First-principles data

With r2SCAN-D4//ωB97X-D3(BJ), we obtain for the polar dissociation of an isolated SnH(CF3) molecule to SnH⁺ and CF3⁻ by electron impact (remark: not checked against measurements) a thermochemical threshold energy at 0 K of 8.13 eV.
Calculations on the gas-phase dissociative ionization e⁻ + HfCp(OMe) → Hf(OMe) + Cp⁺ + 2 e⁻ with B2GP-PLYP-D3(BJ)//ωB97X-D3(BJ) (remark: not checked against measurements) yield a thermochemical threshold energy at 0 K of 12.58 eV.
With r2SCAN-D4//ωB97X-D3(BJ), we obtain for the gas-phase dissociative electron attachment e⁻ + As(OEt)3 → As(OEt)2⁻ + OEt (remark: not checked against measurements; a structure keeps a stray imaginary mode) a thermochemical threshold energy at 0 K of 2.18 eV.
With r2SCAN-D4//ωB97X-D3(BJ), we obtain for dissociative electron capture by gaseous SnH2(NH2)2 to form the SnH2(NH2)⁻ anion and neutral NH2 (remark: not checked against measurements) a thermochemical threshold energy at 0 K of 1.17 eV.